Q: What does PBEsol+D3(BJ) give for BaMg3 in Pmmm, No. 47 (remark: doubtful)?
A: The mean Fermi velocity is 4.619 10⁵ m/s.

Q: What does r2SCAN meta-GGA give for InGaAl2N4 in C2/m, No. 12 (P = 4 GPa) (remark: without LO-TO splitting)?
A: The highest zone-center phonon frequency is 723 cm⁻¹.